Computed values

| formula | space group | functional | surface energy γ [J m-2] |
|---|---|---|---|
| TaSbO₅(011) surface | P-1 | DFT-r2SCAN | 1.23 |